DFT results

Calculations on HfSeS in P2/m with r²SCAN+D3(BJ) yield a density of 6.713 g/cm³, a mean distance to the nearest neighbour of 2.583 Å, a mean distance from S to its 3 nearest neighbours of 2.547 Å and a mean distance from Se to its 3 nearest neighbours of 2.661 Å.